First-principles data

Calculations on *CH₂CCHCCH₂ → *CH₂CCHCCH + *H on the Ni/Si-terminated NiSi(111) facet with harmonic transition-state theory on rev-vdW-DF2 (remark: this method missed its lab check on barriers; the surface itself rearranges) yield a log10 kf(200 °C) in s⁻¹ of 0.5, a log10 kf(300 °C) in s⁻¹ of 2.7, a log10 kf(400 °C) in s⁻¹ of 4.2 and a log10 kb (s⁻¹ per site, unit coverages) at 300 °C of -0.1.
Calculations on the gas-phase reaction SnCl3(NHEt) → SnHCl3 + HN=CHMe with ωB97M(2)//PBE0-D3(BJ) (remark: not checked against measurements) yield a ΔH_rxn at 298 K of 98.0 kJ mol⁻¹.
With r²SCAN+rVV10, we obtain for a loss peak (mostly the Si-H stretch of SiH bonded to three C; the lower in wavenumber of 2 such) in the infrared difference spectrum (after less before, reacting groups only, field normal to the surface, 20 cm-1 line width) of the step SiH4(g) → SiH3* + H* (at two bonded surface atoms (bare Si and bare C)) on 4H-SiC(11-20) surface with all other sites capped by H (1.1 nm² surface cell) (remark: not checked against measurements; the product may have lower forms) an equivalent single-line IR intensity of the bleach (peak-height basis, per cell) of 28 km/mol.
Calculations on Cr at the Zr position (Cr_Zr) in baddeleyite (ZrO₂) (total magnetic moment 1 μB for q = +1 and 2 μB for q = 0) with DFT (r2SCAN) (remark: such energies were too low in their lab check) yield a vertical photoluminescence energy for electron capture at charge +1 of 2.43 eV.
Calculations on the gas-phase dissociative electron attachment e⁻ + GaCl2(NMe2) → GaCl(NMe2) + Cl⁻ with ωB97M-V//ωB97X-D3(BJ) (remark: not checked against measurements) yield a thermochemical onset at 0 K of 0.78 eV.
With B3LYP-D4/C-PCM, we obtain for the first transition state in Ga₂O₃ etching by aqueous HF with H₃O⁺, modeled as Ga-O bond breaking in the GaF₂(H₂O)-OGa(OH)₂(H₂O) cluster (3 further explicit waters, etchant at 1 mol/L, its parts already together, a path on which the metal first binds the new group; at this point: Ga-F forms and H transfer) a Ga(central)–O(leaving) bond length of 1.875 Å, an imaginary frequency (absolute value) of 75 cm-1, an interatomic distance r(Ga-F) for the developing bond of 2.733 Å and a ∠(incoming group···central atom–leaving group) of 69 degrees.
With r²SCAN-D4/SMD//B3LYP-D4, we obtain for the aqueous cleavage of the Si-O bond of SiF3-OSi(NH2)3 (a cluster model of silicon oxynitride) by HF with H3O⁺ (3 further explicit waters, etchant at 1 mol/L, its parts already together, associative path) (remark: this method missed its lab check; the change with temperature is unreliable) a log10(k_Eyring/s⁻¹) per bond at 80 °C with 1 mol/L pre-associated etchant of 7.6.
With one-shot HSE06 on r²SCAN+rVV10 orbitals and geometries, we obtain for a freestanding polar orthorhombic (Pmn2_1) HfO₂ (110) slab with 2 cation layers (Miller indices referred to a 3.4 × 5.1 × 3.8 Å cell, clean surface) (remark: not checked against measurements; the k-mesh can miss a band edge) a mean ionization potential (IP) of the top and bottom surfaces of 7.51 eV, an Eea averaged over the two sides of 1.96 eV and a calculated VBM–CBM gap (counting any surface states) of 5.54 eV.